Simulation summary

carbon substituting for selenium in a free-standing 2H Janus WSSe single layer by r2SCAN+rVV10 (remark: not checked against measurements) → formation energy when neutral (from graphite and solid Se) 3.05 eV
O on Te's site in free-standing monolayer 2H-WTe2 by HSE (remark: a lower bound, as the guest's own compounds aren't counted; not checked against measurements) → formation energy of the neutral defect under W-rich conditions, with μ_O referenced to O2 gas -1.87 eV, formation energy of the neutral defect under Te-rich conditions, with μ_O referenced to O2 gas -1.67 eV
Mo on W's site beside O on Se's site in free-standing monolayer 2H-WSe2 by r2SCAN+rVV10 (remark: a lower bound, as the guest's own compounds aren't counted; not checked against measurements) → W-rich neutral formation energy relative to bcc Mo for Mo and gas-phase O2 for O -2.95 eV, Se-rich neutral formation energy relative to bcc Mo for Mo and gas-phase O2 for O -3.76 eV
Ge on In's site beside a vacancy of Se in free-standing monolayer InSe by r2SCAN+rVV10 (remark: a lower bound, as the guest's own compounds aren't counted; not checked against measurements) → neutral-state formation energy, In-rich, relative to Ge in the cubic diamond structure (Fd-3m) 2.35 eV, neutral-state formation energy, Se-rich, relative to Ge in the cubic diamond structure (Fd-3m) 2.35 eV
S-substitutional I in freestanding ML 1T-SnS2 by rev-vdW-DF2 (remark: a carrier spreads over the cell; a lower bound, as the guest's own compounds aren't counted; not checked against measurements) → neutral defect formation energy under Sn-rich conditions, with μ_I referenced to solid I 0.04 eV, neutral defect formation energy under S-rich conditions, with μ_I referenced to solid I 0.60 eV
an adatom of H on free-standing monolayer WS2 (2H) under 4% biaxial tension by HSE (remark: depends on the cell's size; the same atoms are lower as another defect; not checked against measurements) → E_f(q = 0), H2 gas reference 1.65 eV
a vacancy of S beside a vacancy of S in free-standing monolayer PdS2 (pentagonal) by r2SCAN+rVV10 (remark: not checked against measurements) → E_form of the neutral defect relative to bulk α-S 4.60 eV, E_f (q = 0, S-rich) 4.60 eV, E_f (q = 0, Pd-rich) 3.95 eV
Ti_Mo + H adatom pair in a suspended 2H-MoSe2 monolayer by r2SCAN+rVV10 (remark: the same atoms are lower as another defect; not checked against measurements) → formation energy when neutral (from hcp Ti, H2 gas and bcc Mo) 0.04 eV
single fluorine atom adsorbed on a suspended GaSe monolayer by HSE (remark: the same atoms are lower as another defect; not checked against measurements) → E_f(q = 0), F2 gas reference -1.43 eV
S-substitutional I in freestanding ML 1T-HfS2 by HSE (remark: depends on the cell's size; not checked against measurements) → formation energy of the neutral defect relative to solid I and α-S 1.28 eV
an adatom of Mo on free-standing monolayer h-BN by r2SCAN+rVV10 (remark: not checked against measurements) → formation enthalpy of the neutral defect with respect to bcc Mo 5.74 eV
adatom of Mo on the Se face of free-standing Janus 2H-MoSSe monolayer by HSE (remark: the same atoms are lower as another defect; not checked against measurements) → formation enthalpy of the neutral defect with respect to bcc Mo 4.81 eV
C_i (intralayer) in free-standing monolayer 2H-MoS2 by HSE (remark: the same atoms are lower as another defect; not checked against measurements) → formation energy when neutral (from graphite) 5.06 eV
NO on Te's site in free-standing monolayer 2H-MoTe2 by r2SCAN+rVV10 (remark: a lower bound, as the guest's own compounds aren't counted; not checked against measurements) → formation energy of the defect in its neutral state, Mo-rich, with N from N2 gas and O from O2 gas -0.22 eV, formation energy of the defect in its neutral state, Te-rich, with N from N2 gas and O from O2 gas 0.12 eV
H-for-Se substitution in suspended single-layer penta-PdSe2 by HSE (remark: a hybrid suits the metal reservoir poorly; a lower bound, as the guest's own compounds aren't counted; not checked against measurements) → formation energy of the neutral defect under Se-rich conditions, with μ_H referenced to H2 gas 2.31 eV, formation energy of the neutral defect under Pd-rich conditions, with μ_H referenced to H2 gas 1.66 eV
1T-PtS2 (monolayer, free-standing), defect: V_S by HSE (remark: a hybrid suits the metal reservoir poorly; not checked against measurements) → E_form of the neutral defect relative to bulk α-S 2.02 eV, E_f (q = 0, Pt-rich) 1.30 eV, E_f (q = 0, S-rich) 2.02 eV
tellurium atom replacing gallium in a free-standing GaTe monolayer by r2SCAN+rVV10 (remark: not checked against measurements) → formation energy in the 0 charge state from solid Te and solid Ga 2.39 eV, E_f (q = 0, Ga-rich) 3.11 eV, E_f (q = 0, Te-rich) 1.68 eV
OH on Se's site in free-standing monolayer 1T-PtSe2 by r2SCAN+rVV10 (remark: not checked against measurements) → formation energy when neutral (from O2 gas, H2 gas and solid Se) -0.49 eV
Sn-substitutional Cd in freestanding ML 1T-SnSe2 by rev-vdW-DF2 (remark: a lower bound, as the guest's own compounds aren't counted; not checked against measurements) → E_form (neutral, Sn-rich, hcp Cd reservoir) 1.21 eV, E_form (neutral, Se-rich, hcp Cd reservoir) 0.40 eV
Cl on an outer site of N in free-standing monolayer MoSi2N4 by HSE (remark: not checked against measurements) → formation energy when neutral (from Cl2 gas and N2 gas) 3.74 eV
Bi adatom on freestanding monolayer 1T-ZrSe2 by r2SCAN+rVV10 (remark: not checked against measurements) → E^f[X^0] with μ_Bi fixed at bulk elemental Bi 1.83 eV
S_ad on free-standing puckered single-layer SnS by r2SCAN+rVV10 (remark: not checked against measurements) → E_form of the neutral defect relative to bulk α-S 0.27 eV, E_f (q = 0, Sn-rich) 1.04 eV, E_f (q = 0, S-rich) 0.27 eV
adatom of O on free-standing monolayer ZrNCl (β) by rev-vdW-DF2 (remark: the same atoms are lower as another defect; not checked against measurements) → E_f(q = 0), O2 gas reference 1.21 eV